{"formula": "AuSnAs", "sg": "P3m1", "xc": "PET-OMAD-S (machine-learned potential)", "bulk modulus B0 [GPa]": 78}
{"formula": "NbVW", "sg": "P-3m1", "case": "+5.4% shear strain between [0001] and [1-100]", "xc": "HISS", "remark": "doubtful: it relaxed to a cell whose proportions differ from the given one's by over 8%", "theoretical bandgap [eV]": 0.00}
{"formula": "Li3TaS3Te", "sg": "R3m", "xc": "SevenNet-0 (machine-learned potential)", "bulk modulus B0 [GPa]": 12}
{"formula": "Ag2Ga2Te3S", "sg": "C2", "xc": "HSE06", "ρ [g/cm3]": 5.635, "mean NN distance [Å]": 2.504, "lattice parameter a [Å]": 13.05, "cell parameter along the b axis [Å]": 6.301, "unit-cell parameter c [Å]": 6.168, "angle β between the conventional lattice vectors a and c [°]": 116.5}
{"formula": "Sr2Sb2O2S3", "sg": "C2/m", "case": "biaxial ε∥ = +1.2%, (001) plane", "xc": "r2SCAN", "longest center-to-vertex distance in the S coordination polyhedron [Å]": 3.356, "lattice strain Δd/d0 of the (001) planes [%]": -0.654}
{"formula": "TiRhGe", "sg": "P6_3/mmc", "xc": "PBEsol", "resistivity–mean free path product in the basal plane [10⁻¹⁶ Ω m²]": 16.24, "c-axis resistivity–mean free path product [10⁻¹⁶ Ω m²]": 4.277, "polycrystalline Poisson's ratio ν (Hill average)": 0.353, "longitudinal sound velocity vl (polycrystalline) [km s⁻¹]": 5.649, "speed of sound (shear waves, polycrystal) [km s⁻¹]": 2.694, "θD from the mean sound velocity [K]": 371.2}
{"formula": "CdGa", "sg": "P-6m2", "xc": "TPSS", "remark": "doubtful", "mean Fermi velocity ⟨vF⟩ [10⁵ m/s]": 11.75}
{"formula": "SrLaSbS", "sg": "R3m", "xc": "SevenNet-0 (machine-learned potential)", "bulk modulus B0 [GPa]": 47}
{"formula": "LaMg6Al2", "sg": "P4/mmm", "xc": "r2SCAN", "mean atomic volume [Å^3/atom]": 23.4}
{"formula": "SrYScTe4", "sg": "P2/m", "xc": "QSGW", "theoretical bandgap [eV]": 1.59}
{"formula": "CaLaNi2Si4", "sg": "Amm2", "xc": "LDA", "remark": "doubtful: it includes the strain energy of another functional's geometry", "ΔHf [eV/atom]": -0.77}
{"formula": "BaNiPF", "sg": "P4/nmm", "xc": "WC", "near-Fermi-level density of states (DOS, window half-width ≈ 0.2 eV) [states/eV per atom]": 0.415}
{"formula": "orthorhombic CrB", "case": "strained +3.6% in shear between [100] and [010]", "xc": "HSE06", "remark": "without LO-TO splitting", "ω_max(Γ) [cm^-1]": 844}
{"formula": "H5NBr2", "sg": "Imm2", "case": "external pressure of 6 GPa", "xc": "LDA", "remark": "without LO-TO splitting", "ω_max(Γ) [cm^-1]": 3143}
{"formula": "zinc-blende ZnS", "sg": "F-43m", "xc": "PBEsol", "mean phonon thermal conductivity κph at room temperature, excluding phonon-isotope scattering [W/(m K)]": 47.96}
{"formula": "Ba2OsH6", "sg": "Fm-3m", "xc": "PET-OMat-S (machine-learned potential)", "ΔHf [eV/atom]": -0.54}
{"formula": "Ni5AuAg2", "sg": "Fmm2", "xc": "PBEsol", "mean separation ⟨d⟩ between nickel and its 12 closest neighbors [Å]": 2.618}
{"formula": "Au4Ag3", "sg": "I4/mmm", "xc": "PBEsol", "mean atomic volume [Å^3/atom]": 16.8}
{"formula": "CoV2O6", "sg": "C2/m", "xc": "r2SCAN", "lowest q = 0 optical phonon frequency ν_opt (minus sign if imaginary) [cm^-1]": 64.89}
{"formula": "ordered W0.5Mo0.5Pt2", "sg": "P4/mmm", "case": "uniaxial [001] strain of +2.4%, laterally clamped", "xc": "EAM (force field)", "remark": "without LO-TO splitting", "ω_max(Γ) [cm^-1]": 171}
{"formula": "MgNi2Al", "sg": "P4/mmm", "xc": "BEEF-vdW", "near-Fermi-level density of states (DOS, window half-width ≈ 0.2 eV) [states/eV per atom]": 0.558, "mean Fermi velocity ⟨vF⟩ [10⁵ m/s]": 5.137}
{"formula": "Sr2MgAlIn2", "sg": "Cm", "xc": "AM05", "near-Fermi-level density of states (DOS, window half-width ≈ 0.4 eV) [states/eV per atom]": 0.448, "mixing enthalpy with respect to Cm Sr2MgIn3 and Cm Sr2MgAl3 [meV/atom]": -4.925}
{"formula": "Sr2Al2Si2P3N3", "sg": "P1", "xc": "PET-OMAD-S (machine-learned potential)", "isotropic shear modulus μ (Hill approximation) [GPa]": 55.48, "Hill-averaged Young's modulus [GPa]": 141.4, "ω_max(Γ) of the simulation cell [cm^-1]": 747.4, "mixing enthalpy with respect to P21 SrAlSiN3 and P21 SrAlSiP3 [meV/atom]": 68.41, "polycrystalline Poisson's ratio ν (Hill average)": 0.274, "longitudinal sound velocity vl (polycrystalline) [km s⁻¹]": 7.160}
{"formula": "Y3ScAg6", "sg": "Amm2", "xc": "PBEsol", "ΔHf [eV/atom]": -0.31}